Simulation summary

Si–H bond-breaking reaction of SiF₃-H with HF in water, microsolvated by 3 extra waters, 1 mol/L etchant, associative route / DLPNO-CCSD(T)/CBS//B3LYP-D4 plus ωB97M-V/SMD solvation (remark: this method missed its lab check; the change with temperature is unreliable) / log10 of the Eyring rate constant per bond (s⁻¹) at 80 °C and 1 M etchant 2.5
aqueous oxidation of the Si-H bond of Si(OSiH3)2(SiH3)-H (a cluster model of silicon's native oxide) by HO2⁻, 3 more waters included explicitly, 1 mol dm⁻³ etchant, oxidation proceeds stepwise / LC-ωPBE-D3(BJ)/SMD//B3LYP-D4 (remark: this method missed its lab check; the change with temperature is unreliable) / log10 of the Eyring rate constant per bond (s⁻¹) at 80 °C and 1 M etchant 0.4
the aqueous cleavage of the Si-O bond of Si(NH2)(OH)2-OSiH3 (a cluster model of silicon oxynitride) by HF, 3 further explicit waters, etchant at 1 mol/L, associative path / LC-ωPBE-D3(BJ)/SMD//B3LYP-D4 (remark: this method missed its lab check; the change with temperature is unreliable; probably overstates the barrier, as another protonated group would leave first) / log10 of the Eyring rate constant per bond (s⁻¹) at 80 °C and 1 M etchant 1.8
aqueous reaction Si(OH)₃-N(SiH₃)₂ + HF₂⁻ (Si–N scission, SiN_x cluster model), microsolvated by 3 extra waters, 1 mol/L etchant, associative route / LC-ωPBE-D3(BJ)/SMD//B3LYP-D4 (remark: this method missed its lab check; the change with temperature is unreliable; ωB97M-V's Si-N barriers are far below those from measured etch rates) / log10 of the Eyring rate constant per bond (s⁻¹) at 80 °C and 1 M etchant 0.6
aqueous cleavage of the Si-O bond of Si(C(CH3)3)(OH)2-OSiH3 (a cluster model of a low-k film or a silane's monolayer) by F⁻, microsolvated by 3 extra waters, 1 mol/L etchant, associative route / PBE0-D3(BJ)/SMD//B3LYP-D4 (remark: this method missed its lab check; the change with temperature is unreliable) / log10 of the Eyring rate constant per bond (s⁻¹) at 80 °C and 1 M etchant -2.3
nucleophilic attack by F⁻(aq) on the SiON model cluster Si(OSiH₃)₂(NH₂)-NHSiH₃ with rupture of the Si–N bond, microsolvated by 3 extra waters, 1 mol/L etchant, associative route / LC-ωPBE-D3(BJ)/SMD//B3LYP-D4 (remark: this method missed its lab check; the change with temperature is unreliable; ωB97M-V's Si-N barriers are far below those from measured etch rates) / log10 of the Eyring rate constant per bond (s⁻¹) at 80 °C and 1 M etchant -2.3
aqueous-phase scission of the germanium–silicon bond in GeH(OH)₂-SiH₃ (a molecular model for SiGe) by the F⁻ ion, microsolvated by 3 extra waters, 1 mol/L etchant, associative route / DLPNO-CCSD(T)/CBS//B3LYP-D4 plus ωB97M-V/SMD solvation (remark: this method missed its lab check; the change with temperature is unreliable; ωB97M-V's barriers for Ge and SiGe are far above those from measured etch rates) / log10 of the Eyring rate constant per bond (s⁻¹) at 80 °C and 1 M etchant -9.9
aqueous cleavage of the Si-O bond of SiF3-OPO(OH)2 (a cluster model of phosphosilicate glass) by HF with H3O⁺, reactants plus 3 explicit H2O, preformed etchant complex conc. 1 M, associative mechanism / ωB97M-V/C-PCM//B3LYP-D4 (remark: this method missed its lab check; the change with temperature is unreliable) / lg(k/s⁻¹) per bond from Eyring theory at 80 °C and c(preassociated etchant) = 1 mol/L 6.7
Zr–N bond-breaking reaction of Zr(OH)₃-NHZr(OH)₃ (a cluster representing an oxidized zirconium nitride surface) with F⁻ in water, 3 added explicit waters, c(etchant) = 1 mol/L, via initial addition of the new group to the metal / r2SCAN-D4/SMD//B3LYP-D4 (remark: this method missed its lab check; the change with temperature is unreliable; the metal has fewer neighbors than in many solids, so may react far more easily than its film; the metal may hold too few waters; ωB97M-V's barriers on metals are below measured ones; forms with a further bridge, which can be much lower, were left out) / log10 of the Eyring rate constant per bond (s⁻¹) at 80 °C and 1 M etchant 5.2
aqueous cleavage of the Si-N bond of Si(OPO(OH)2)(OH)2-NHSiH3 (a cluster model of nitride in phosphoric acid) by water, associative reaction in pure water with 3 more waters included explicitly / ωB97M-V/C-PCM//B3LYP-D4 (remark: this method missed its lab check; the change with temperature is unreliable; ωB97M-V's Si-N barriers are far below those from measured etch rates) / log10 of the pseudo-first-order Eyring rate constant per bond in s⁻¹ at 80 °C in pure water 7.5 / log10 of the pseudo-first-order Eyring rate constant per bond in s⁻¹ at 160 °C in pure water 8.0
aqueous cleavage of the Si-O bond of SiH-O at a corner of the cage Si4O6, whose other corners bear H (a cluster model of hydrogen silsesquioxane) by HF, microsolvated by 3 extra waters, 1 mol/L etchant, associative route / ωB97M-V/C-PCM//B3LYP-D4 (remark: this method missed its lab check; the change with temperature is unreliable) / log10 of the Eyring rate constant per bond (s⁻¹) at 80 °C and 1 M etchant 5.1
OH⁻ attack on a Ga(OH)₂(H₂O)-OGa(OH)₂(H₂O) cluster representing Ga₂O₃ with Ga–O bond rupture in aqueous medium, hydrolytic pathway, 1 M etchant, 3 added explicit waters / PBE0-D3(BJ)/SMD//B3LYP-D4 (remark: this method missed its lab check; the change with temperature is unreliable; the metal has fewer neighbors than in many solids, so may react far more easily than its film; the metal may hold too few waters; ωB97M-V's barriers on metals are below measured ones; forms with a further bridge, which can be much lower, were left out) / log10 of the Eyring rate constant per bond (s⁻¹) at 80 °C and 1 M etchant 8.2
aqueous cleavage of the Ge-Si bond of Ge(OSiH3)3-SiH3 (a cluster model of SiGe under its native oxide) by water, direct pathway with no adduct intermediate, in pure water, 3 extra water molecules treated explicitly / ωB97M-V/C-PCM//B3LYP-D4 (remark: this method missed its lab check; the change with temperature is unreliable; ωB97M-V's barriers for Ge and SiGe are far above those from measured etch rates) / log10 of the pseudo-first-order Eyring rate constant per bond in s⁻¹ at 80 °C in pure water -17.0 / log10 of the pseudo-first-order Eyring rate constant per bond in s⁻¹ at 160 °C in pure water -13.1
Si-N bond-breaking reaction between the SiON model cluster Si(NHSiH₃)(OSiH₃)(OH)-NHSiH₃ and water in aqueous solution, associative reaction in pure water with 3 more waters included explicitly / ωB97M-V/C-PCM//B3LYP-D4 (remark: this method missed its lab check; the change with temperature is unreliable; ωB97M-V's Si-N barriers are far below those from measured etch rates) / log10 of the pseudo-first-order Eyring rate constant per bond in s⁻¹ at 80 °C in pure water -2.8 / log10 of the pseudo-first-order Eyring rate constant per bond in s⁻¹ at 160 °C in pure water -2.0
aqueous cleavage of the Si-O bond of Si(OH)2-O in the ring Si(OH)2O(Si(OH)2O)2 (a cluster model of strained SiO2) by HF, microsolvated by 3 extra waters, 1 mol/L etchant, associative route / PBE0-D3(BJ)/SMD//B3LYP-D4 (remark: this method missed its lab check; the change with temperature is unreliable) / log10 of the Eyring rate constant per bond (s⁻¹) at 80 °C and 1 M etchant 4.1
OH⁻ attack on a Sn(OH)₃-OSn(OH)₃ cluster representing SnO₂ with Sn–O bond rupture in aqueous medium, hydrolytic pathway, 1 M etchant, 2 added explicit waters / LC-ωPBE-D3(BJ)/SMD//B3LYP-D4 (remark: this method missed its lab check; the change with temperature is unreliable; the metal has fewer neighbors than in many solids, so may react far more easily than its film; the metal may hold too few waters; ωB97M-V's barriers on metals are below measured ones; forms with a further bridge, which can be much lower, were left out) / log10 of the Eyring rate constant per bond (s⁻¹) at 80 °C and 1 M etchant 5.6
Ge(OH)₃–OGeH₃ + H2O (aqueous Ge–O cleavage, GeO₂ cluster model), associative reaction in pure water with 3 more waters included explicitly / r2SCAN-D4/SMD//B3LYP-D4 (remark: this method missed its lab check; the change with temperature is unreliable) / log10 of the pseudo-first-order Eyring rate constant per bond in s⁻¹ at 80 °C in pure water 4.1 / log10 of the pseudo-first-order Eyring rate constant per bond in s⁻¹ at 160 °C in pure water 3.8
aqueous Ge–O bond hydrolysis in the SiGe oxide cluster model Ge(OH)₃-OSi(OH)₃, associative reaction in pure water with 3 more waters included explicitly / r2SCAN-D4/SMD//B3LYP-D4 (remark: this method missed its lab check; the change with temperature is unreliable) / log10 of the pseudo-first-order Eyring rate constant per bond in s⁻¹ at 80 °C in pure water 6.4 / log10 of the pseudo-first-order Eyring rate constant per bond in s⁻¹ at 160 °C in pure water 5.6
HF₂⁻ attack on a Sn(OH)₃-OSn(OH)₃ cluster representing SnO₂ with Sn–O bond rupture in aqueous medium, no further explicit waters, etchant at 1 mol/L, a path on which the metal first binds the new group / PBE0-D3(BJ)/SMD//B3LYP-D4 (remark: this method missed its lab check; the change with temperature is unreliable; the metal has fewer neighbors than in many solids, so may react far more easily than its film; the metal may hold too few waters; with so few waters the separated reactants lie too high, so the etchant seems too reactive; ωB97M-V's barriers on metals are below measured ones; forms with a further bridge, which can be much lower, were left out) / log10 of the Eyring rate constant per bond (s⁻¹) at 80 °C and 1 M etchant -1.1
acidic Si–Ge hydrolysis (cluster: Si(GeH₃)(OH)₂-GeH₃, model for: SiGe, etchant: aq. H₃O⁺), adduct-free direct pathway, 1 M etchant, 3 added explicit waters / r2SCAN-D4/SMD//B3LYP-D4 (remark: this method missed its lab check; the change with temperature is unreliable; probably too high, as the hydronium must stay beside the bond; ωB97M-V's barriers for Ge and SiGe are far above those from measured etch rates) / log10 of the Eyring rate constant per bond (s⁻¹) at 80 °C and 1 M etchant -6.3 / log10 of the Eyring rate constant per bond (s⁻¹) at 160 °C and 1 M etchant -4.9
aqueous cleavage of the Si-H bond of SiH(SiH3)2-H (a cluster model of silicon) by HO2⁻ (keeping its O-O bond), microsolvated by 3 extra waters, 1 mol/L etchant, associative route / LC-ωPBE-D3(BJ)/SMD//B3LYP-D4 (remark: this method missed its lab check; the change with temperature is unreliable) / log10 of the Eyring rate constant per bond (s⁻¹) at 80 °C and 1 M etchant -0.2
aqueous-phase scission of the silicon–tin bond in SiF₃-SnH₃ (a molecular model for SiGeSn) by the F⁻ ion, microsolvated by 3 extra waters, 1 mol/L etchant, associative route / DLPNO-CCSD(T)/CBS//B3LYP-D4 plus ωB97M-V/SMD solvation (remark: this method missed its lab check; the change with temperature is unreliable; rough, as its top isn't a saddle) / log10 of the Eyring rate constant per bond (s⁻¹) at 80 °C and 1 M etchant 6.9
the aqueous cleavage of the Hf-O bond of Hf(OH)3-OHf(OH)3 (a cluster model of HfO2) by HF2⁻, no further explicit waters, etchant at 1 mol/L, a path on which the metal first binds the new group / r2SCAN-D4/SMD//B3LYP-D4 (remark: this method missed its lab check; the change with temperature is unreliable; the metal has fewer neighbors than in many solids, so may react far more easily than its film; the metal may hold too few waters; with so few waters the separated reactants lie too high, so the etchant seems too reactive; ωB97M-V's barriers on metals are below measured ones; forms with a further bridge, which can be much lower, were left out) / log10 of the Eyring rate constant per bond (s⁻¹) at 80 °C and 1 M etchant 4.3
cleavage of the Si–O bond by HF in water for the SiF₃-OSiH₃ cluster model of SiO₂, microsolvated by 3 extra waters, 1 mol/L etchant, associative route / LC-ωPBE-D3(BJ)/SMD//B3LYP-D4 (remark: this method missed its lab check; the change with temperature is unreliable) / log10 of the Eyring rate constant per bond (s⁻¹) at 80 °C and 1 M etchant 5.8